We ran r2SCAN with HSE06 band edges on an O vacancy in PbOHI [No. 62] (chemical potentials set by the host's decomposition products) and found that its E<sub>f</sub>(q = +2, E<sub>F</sub> = E<sub>VBM</sub>) is -1.08 eV, its E<sub>f</sub>(q = 0, E<sub>F</sub> = E<sub>VBM</sub>) is 1.49 eV, its E<sub>f</sub>(q = -1, E<sub>F</sub> = E<sub>VBM</sub>) is 4.96 eV and its E<sub>f</sub>(q = -2, E<sub>F</sub> = E<sub>VBM</sub>) is 8.20 eV.

We ran HSE06 on the (110) facet of ordered Hf<sub>0.5</sub>Ti<sub>0.5</sub>O<sub>2</sub> [No. 65] (outermost layer O, subsurface Ti, from the bulk band edges) and found that its EA is 4.79 eV.

When an O interstitial in GaInO<sub>3</sub> [No. 148] is calculated with HSE06, the E(0/2-) - E<sub>VBM</sub> is 3.29 eV and the E<sub>CBM</sub> - E(0/2-) is 0.13 eV.

We ran r2SCAN on the (100) facet of InPt<sub>5</sub>Si [No. 123] (outermost layer half a plane of Pt<sub>2</sub>In, subsurface Pt<sub>3</sub>Si) and found that its shift of the outer Pt atoms toward the vacuum, relative to the slab midplane is -0.22 Å and its shift of the outer In atoms toward the vacuum, relative to the slab midplane is -0.08 Å.

We ran r2SCAN+rVV10 with HSE06 band edges on Te on Se's site in Mg3Te2Se [Cc] and found that its unpaired electron number in the q = +1 state is 1 and its unpaired electron number in the q = 0 state is 0.00.

We ran r2SCAN on a random alloy of Zr0.25Ti0.75Si [Pnma] and found that its mean atomic volume is 15.5 Å^3/atom.

We ran r2SCAN on a neutral O vacancy in spinel In<sub>2</sub>ZnO<sub>4</sub> [No. 227] (under oxygen-rich conditions) and found that its energy of formation is 4.28 eV.

When the (001) facet of Pd<sub>2</sub>SrAs<sub>2</sub> [No. 139] (outermost layer Sr, subsurface As and, on the other side, outermost layer As, subsurface 2 Pd) is calculated with r2SCAN, the surface energy averaged over both terminations is 0.94 J/m² and the mean direction-averaged surface stress (tensile positive) is 0.6 N/m.

We ran r2SCAN on the (210) facet of luzonite-type In<sub>0.25</sub>Ga<sub>0.75</sub>P (outermost layer half a plane of Ga, subsurface P) and found that its surface formation energy is 1.14 J/m².

We ran r2SCAN with HSE06 band edges on a substitutional N impurity at the P site in Ag<sub>3</sub>P<sub>11</sub> [No. 8] (Wyckoff site 2a, x = 0.81, y = 0, z = 0.04) and found that its E(0/2-) - E<sub>VBM</sub> is 1.39 eV and its E<sub>CBM</sub> - E(0/2-) is 0.06 eV.

When the point defect V_{H} in tetragonal C4H6AgN3 [I-42d, #122] (Wyckoff 16e, x = 0.06, y = 0.62, z = 0.63) is calculated with r2SCAN+rVV10 with HSE06 band edges, the no-phonon line energy for hole trapping by the defect in charge state -1 is 2.75 eV, the E<sub>rel</sub> (h⁺ capture at q = -1) is 0.34 eV, the mean phonon energy E<sub>ph</sub> for capture of a hole by the -1 charge state is 109 meV, the classical nonradiative hole-trapping barrier (defect charge -1 before capture) is 4.25 eV, the vertical emission energy for radiative hole capture by the -1 state is 2.41 eV and the emission FWHM at 300 K for hole capture in charge state -1 is 0.46 eV.

When O on N's site in Ba3P6O6N8 [P-3] (site 6g at 0.02 0.33 0.4) is calculated with HSE06, the E(+/-) - E<sub>VBM</sub> is 3.44 eV and the E<sub>CBM</sub> - E(+/-) is 2.58 eV.

When the (013) facet of weberite-type InMgAg<sub>2</sub>F<sub>7</sub> (outermost layer 2 F, subsurface F, from the bulk band edges) is calculated with r2SCAN, the EA is 4.76 eV.

We ran r2SCAN with HSE06 band edges on antisite Se on the F sublattice in LaSeF [No. 194] (at the chemical potential limit most favorable to the defect) and found that its formation energy with the Fermi level at midgap is 2.19 eV.

We ran r2SCAN+U on the (10-1) facet of MnF<sub>3</sub> [No. 15] (outermost layer F, subsurface MnF) and found that its μ<sub>loc</sub> (topmost Mn atoms) is 3.15 Bohr magnetons.

When the (100) facet of V<sub>6</sub>O<sub>13</sub> [No. 12] (outermost layer half a plane of O, subsurface O and V) is calculated with r2SCAN, the μ<sub>loc</sub> (topmost V atoms) is 0.71 Bohr magnetons.

When interstitial Sb in Al8SbAs7 [F-43m] is calculated with r2SCAN with HSE06 band edges, the E(3+/+) - E<sub>VBM</sub> is 0.15 eV and the E<sub>CBM</sub> - E(3+/+) is 1.50 eV.

When Li on In's site in Li4InAsO6 [C2] (in the growth that favours it most) is calculated with r2SCAN with HSE06 band edges, the E<sub>f</sub>(q = 0, E<sub>F</sub> = E<sub>VBM</sub>) is 2.77 eV, the E<sub>f</sub>(q = -1, E<sub>F</sub> = E<sub>VBM</sub>) is 2.97 eV and the E<sub>f</sub>(q = -2, E<sub>F</sub> = E<sub>VBM</sub>) is 4.89 eV.

When a substitutional F impurity at the S site in ordered ZnSe<sub>0.875</sub>S<sub>0.125</sub> [No. 216] (at the chemical potential limit most favorable to the defect) is calculated with r2SCAN with HSE06 band edges, the E<sub>f</sub>(q = +1, E<sub>F</sub> = E<sub>VBM</sub>) is -0.25 eV and the E<sub>f</sub>(q = -1, E<sub>F</sub> = E<sub>VBM</sub>) is 3.75 eV.

We ran r2SCAN+rVV10 with HSE06 band edges on a P interstitial in CuPt-ordered InAs<sub>0.5</sub>P<sub>0.5</sub> and found that its unpaired electron number in the q = +2 state is 1, its unpaired electron number in the q = +1 state is 0.00 and its unpaired electron number in the q = 0 state is 1.

When the (100) facet of CuS<sub>2</sub> [No. 58] (outermost layer S, subsurface Cu) is calculated with r2SCAN, the shift of the outer S atoms toward the vacuum, relative to the slab midplane is -0.01 Å.

When Pd<sub>6</sub>Pr<sub>3</sub>Sb<sub>5</sub> [No. 59] is calculated with r2SCAN, the E<sub>f</sub> is -0.96 eV per atom.

When the (100) surface of La3SnO3 [C2/m] (ending in O over Sn) is calculated with r2SCAN, the surface formation energy is 0.65 J/m².

When Li on Zn's site in ZnSb2O4 [P42/mbc] (in the growth that favours it most) is calculated with r2SCAN with HSE06 band edges (remark: further charges may be stable), the formation energy with the Fermi level at midgap is 0.68 eV.